Q: What does r2SCAN+rVV10 give for a bilayer of α-In2Se3-type In2S3 (fourfold side up) on α-In2Se3-type In2S3 (fourfold side down) in AbBcA AcBbA stacking (under a vertical pressure of 1 GPa, sites lettered from the bottom, anions in capitals) (remark: not checked against measurements; a layer's own planes slip at some shifts, so it may keep its form only by symmetry)?
A: The energy (enthalpy) relative to AbBcA BaCcB stacking is 155.94 meV per unit cell and the interlayer spacing between the facing atomic planes is 3.568 Å.